With hybrid DFT (HSE06), we obtain for In on Hf's site next to Mg on Hf's site in monoclinic HfO2 (P21/c) (remark: the host may rearrange around In_Hf–Mg_Hf(0)) a net spin moment (charge 0) of 1 μB.